Within DFT-r2SCAN, Ta3GaB2 (P63/mmc, No. 194) is found to have a DOS(EF) of 0.26 per eV per atom.